Simulation summary

a-InGaZnO<sub>4</sub> obtained at a quenching rate of 3 K ps⁻¹, O atom (bonded to 1 In and 3 Zn; 3.65 Å from the defect) at interstitial H (charge +1; as a hydroxyl; nearest metals Ga at 2.5 Å, Zn at 2.7 Å, Zn at 2.7 Å, In at 2.8 Å and Zn at 2.8 Å) | LAK on r2SCAN geometries (remark: such values missed their lab check; a learned potential made the glass) | quadrupole coupling C_Q of ¹⁷O: -1.65 MHz